Calculated properties

Cd5S2Se3 (R3m), (11-20) surface plane, 8.5 Å thick / vdW-DF3-opt2 / IP: 5.94 eV
FeBiO4 (Cmmm), neutral H interstitial, 24-atom cell / r2SCAN / maximum atomic displacement in the host lattice: 0.281 Å
CaIr2In7 (I4/mmm), (100) surface, 4.6 Å film / r2SCAN / density of electronic states g(E) within roughly 0.2 eV on either side of the Fermi level: 0.692 states/eV per atom
Mg2V3O8 (C2/m), (100) surface plane, 4.9 Å thick / HSE06 / theoretical band gap: 2.42 eV
InGa3As2Sb2 (Pmm2), neutral Sb vacancy (next to 2 Ga and 2 In), 32-atom cell, from the pure elements / r2SCAN / defect formation enthalpy ΔHf: 2.09 eV
BaPb2I6 (R-3m), neutral point defect Va_Ba, 36-atom host supercell / rVV10 / mean radial displacement of the defect's first coordination shell (positive outward): -0.267 Å / maximum atomic displacement in the host lattice: 0.268 Å
US2O9 (P-1), point defect N_O (site 1 of 9), substitution level 1/18 / MACE-MPA-0 (machine-learned potential) / energy of substitution: 4.26 eV
GeSi3C (R-3m), (11-20) surface plane, 7.2 Å thick / PBEsol / WF: 4.75 eV
Ti2Co3Ge (P6_3/mmc), (10-10) surface plane, 8.3 Å thick / HISS / WF: 4.02 eV
CuGeNO (Pmc21), (010) surface, 20.2 Å film / rev-vdW-DF2 (remark: doubtful: it includes the strain energy of another functional's geometry) / specific surface energy: 1.43 J/m²
ScGeSe (P4/nmm), (100) surface plane, 5.5 Å thick / r2SCAN / WF: 4.16 eV
Mg2Cd3STe4 (R3m) / PBEsol / lowest zone-center optical phonon frequency (negative if imaginary): 20.66 cm-1